Calculated properties

Ir(CH₃NC(CH₃)NCH₂)(CO)₂* on Ir(111) by rev-vdW-DF2 → iridium–nitrogen bond length in the adsorbate 2.40 Å, d_max(C-O) within the adsorbate 1.19 Å